Calculated properties

At the r2SCAN on PBEsol geometries level, random substitution of tungsten by silicon in tungsten silicide (space group No. 139) (W-site fraction 17%, overall site fraction 5.8/100) shows a density of states at the Fermi level of 0.22 states/(eV atom).

According to PBEsol + non-self-consistent spin-orbit coupling on rescaled r2SCAN geometries, a freestanding 1.78-nm-thick (111)-oriented thin film of iridium (space group No. 225) (8-atomic-layer slab, ordered H adsorption on the top side at a coverage of 7.8 × 10¹⁴ atoms/cm²) has a density of states at the Fermi level (per atom of the conductor) of 0.915 states/(eV atom).

According to LDA on PBEsol geometries, randomly placed P atoms on Si sites in CoSi (space group P213) (6.2 per 100 lattice sites, or 12% of the Si sites) has a density of states at the Fermi level of 0.29 states/(eV atom).

According to DFT-r2SCAN, a free-standing 1.17 nm thick (001) film of MoSi2 (space group I4/mmm) (9 atomic layers, both faces Si-terminated and cut 1.29 Å above the next Mo layer, with 9.7 F atoms/nm² adsorbed in an ordered layer on the top face) has a density of states at the Fermi level (per atom of the conductor) of 0.241 states/(eV atom).

According to DFT-PBEsol, anti-site disordering in ruthenium monoaluminide (space group No. 221) (degree of long-range order η = 0.75, 1 for perfect order, 0 for a random alloy) (remark: run without spin, though such a defect may be magnetic) has a density of states at the Fermi level of 0.61 states/(eV atom) and an energy above the perfect crystal of 0.129 eV/atom.

At the RPBE on rescaled r2SCAN geometries level, a freestanding 0.61-nm-thick (100)-oriented thin film of scandium trialuminide (space group No. 221) (3-atomic-layer slab, Al termination on both surfaces, ordered H overlayer adsorbed on the upper one at a coverage of 6 atoms/nm²) shows a density of states at the Fermi level (per atom of the conductor) of 0.520 states/(eV atom).

According to r2SCAN on PBEsol geometries, randomly located oxygen interstitial defects (O_i) in elemental tantalum (space group No. 229) (concentration of 6.0 per 100 host sites) has a density of states at the Fermi level of 0.96 states/(eV atom).

According to PBEsol on rescaled r2SCAN geometries, a free-standing wire, 2.12 nm across and running along [2-1-10], of osmium (space group No. 194) (periodic cell containing 69 atoms) has a density of states at the Fermi level of 0.847 states/(eV atom).

According to r2SCAN on PBEsol geometries, randomly located hydrogen interstitial defects (H_i) in nickel monosilicide (space group No. 62) (concentration of 12.0 per 100 host sites) has a density of states at the Fermi level of 0.28 states/(eV atom).

According to LDA on PBEsol geometries, anti-site disordering in AlHf (space group No. 63) (degree of long-range order η = 0.75, 1 for perfect order, 0 for a random alloy) (remark: a cell changed shape, which a film might not allow) has a density of states at the Fermi level of 0.67 states/(eV atom) and an energy above the perfect crystal of 0.111 eV/atom.

According to r2SCAN on PBEsol geometries, randomly placed interstitial B atoms in Ti (space group P63/mmc) (6.2 per 100 lattice sites) has a density of states at the Fermi level of 0.88 states/(eV atom).

At the PBEsol on rescaled r2SCAN geometries level, a freestanding 1.02-nm-thick (001)-oriented thin film of titanium monoaluminide (space group No. 123) (5-atomic-layer film, symmetric Al termination, indexed in the four-atom cell setting) shows a density of states at the Fermi level of 1.01 states/(eV atom).